With DFT-r2SCAN, we obtain for Mo2RuRh3Si2 (I4mm, no. 107) (remark: doubtful: the cell and its end members may not have kept one structure) a mixing energy relative to MoRu2Si and MoRh2Si in the P4/mmm structure of -19.68 meV/atom.